Simulation summary

Compound & Case & Theory & Remark & Result \\
\hline
Si$_{28}$B$_{6}$P$_{4}$O$_{75}$ glass (a borophosphosilicate with Si, B and P in the atomic proportions 14:3:2) & reaction Si-O + HCl → Si-Cl + H-O of one molecule with one Si-O bond, for cleavage of one 1.6 Å bond chosen for its low final-state energy, with attack on Si bound to 4 O and the leaving-group O joining 1 B and 1 Si at 140° & PBE0-D3(BJ) on r²SCAN+rVV10 geometries & the glass is a bond-switching model & computed gap of the cell at Γ (before the molecule comes) 7.63 eV; computed gap of the cell at Γ (with the molecule beside it, before it reacts) 7.72 eV; computed gap of the cell at Γ (at the transition state) 7.25 eV; computed gap of the cell at Γ (in the product) 7.71 eV \\
amorphous La2Si2O7 & reaction Si-O + H2 → Si-H + H-O of one molecule with one Si-O bond, at one 1.64 Å bond picked for a low product, with the attacked Si bonded to 4 O, and the leaving O to 1 Si and 2 La at angles of 96° and 108° to the bond & PBE0-D3(BJ) on r²SCAN+rVV10 geometries & a learned potential made the glass & computed gap of the cell at Γ (before the molecule comes) 6.59 eV; computed gap of the cell at Γ (with the molecule beside it, before it reacts) 6.70 eV; computed gap of the cell at Γ (in the product) 6.75 eV \\